DFT results

According to PBEsol+U+V (U and V by linear response), CaFeHfSb<sub>2</sub>(PO<sub>4</sub>)<sub>6</sub> [R3] (element: Fe) has a maximum atomic moment m<sub>max</sub> within PBEsol+U+V of 3.45 μB.